Calculated properties

## TaNbPd10Ag4 (Cmmm)
r²SCAN results
ΔHf: -0.30 eV/atom

## Mg2SnSiAs4(100) (I-4, No. 82), 12.0 Å film
HISS results
electron affinity χ: 3.66 eV

## Hf3Ti2Se8Te2, S substituting for Se (site 1 of 8) in a sheet, 1 in 16
DFT-LDA results
electron work function: 5.39 eV

## BaMgO2(100) (P4/nmm, No. 129), 5.9 Å film
GGA-PBEsol results
ionization energy: 4.03 eV

## La6Te3SeS2(010) (C2/m, No. 12), 19.3 Å film
HSE results
electron work function: 2.38 eV

## Hf2ZrN2 (R3m, No. 160), O_N (site 1 of 2), 1 in 14
vdW-DF2 results
remark: doubtful: it includes the strain energy of another functional's geometry
substitutional energy: -2.01 eV

## Pt5Ag (P4/mmm, No. 123), Vac_Pt (q = 0) (site 1 of 3), 24-atom cell, Pt-rich
GGA-PBEsol results
formation energy E_f: 0.72 eV

## Cs2UO4(100) (I4/mmm, No. 139), 10.9 Å film
TASK results
ionization energy: 2.94 eV